DFT results

an extra Ir atom in phosphosilicate glass with one P to eight Si, charge +1, mean over cells' lowest sites by r2SCAN (remark: the glass is a bond-switching model) -> Bader charge of Ir 0.45 e, net spin moment 0.7 μB
Ir(111) surface with a 1/4 ML (2×2) oxygen overlayer in fcc hollow sites, surface Ir atom (bonded to 9 Ir, and to Si of the adsorbate; 1.2 Å below the adsorbate-free surface's top heavy atom) beside reacted SiBr4 (split into Br2Si (on Ir and O) and 2 × Br (on Ir)), coverage 0.98 per nm² by r²SCAN on r²SCAN+rVV10 geometries (remark: other products may be lower) -> Bader charge of Ir (ground state) -0.49 e, Bader charge of Ir (with the core hole, counting its charge) -0.62 e